S2Sb (space group P21/c, monoclinic) by r²SCAN+rVV10 => incompressibility 27 GPa
La2N4OSi2 (space group P21, monoclinic) by PBEsol => incompressibility 147 GPa
sodium indium telluride NaIn5Te8 (space group I-4m2, tetragonal) by r²SCAN+rVV10 => incompressibility 26 GPa
lutetium gallium oxide Lu3Ga5O12 (space group Ia-3d, cubic) by r²SCAN+rVV10 => incompressibility 188 GPa
YBe2(BO3)2(OH)·H2O (space group P1, triclinic) by r²SCAN+rVV10 => incompressibility 78 GPa
silver mercury aluminum telluride AgHg2AlTe4 (space group I-4, tetragonal) by r2SCAN => incompressibility 43 GPa
rubidium copper niobium telluride RbCu2NbTe4 (space group Ama2, orthorhombic) by r²SCAN+rVV10 => incompressibility 24 GPa
SbAs3O6 (space group R3c) by r2SCAN => incompressibility 32 GPa
rubidium copper oxide Rb3CuO3 (space group P21/c, monoclinic) by r²SCAN+U => incompressibility 36 GPa
lead copper tungsten oxide PbCu2WO6 (space group Cmcm, orthorhombic) by r²SCAN+U => incompressibility 82 GPa
lithium aluminum niobium nitride LiAl2NbN4 (space group P21, monoclinic) by r2SCAN => incompressibility 139 GPa
gadolinium titanium molybdenum oxide GdTiMoO6 (space group P21/c, monoclinic) by r²SCAN+U => incompressibility 176 GPa